First-principles data

r2SCAN on r2SCAN+rVV10 geometries predicts that a surface Co atom (bonded to H and 9 Co; level with the adsorbate-free surface's top heavy atom; one of 2 alike) beside reacted SiHCl3 (split into Cl2Si (on Co), H (on Co) and Cl (on Co)) on pristine cobalt (0001) substrate (surface coverage 1.19 nm⁻²) (remark: other products may be lower) has a ground-state Bader charge of Co of 0.09 e, a Bader charge of Co with the core hole (hole charge included) of -0.03 e, a ground-state local spin moment of Co of 1.85 μB and a Co local spin moment in the core-ionized state of 0.50 μB.
r²SCAN gives CoSi2 [Fm-3m, cubic] (CaF2-type) a Bader charge of Co (on the site beside 8 Si) of -1.22 e and a Bader charge of Si (on the site beside 4 Co and 6 Si) of 0.61 e.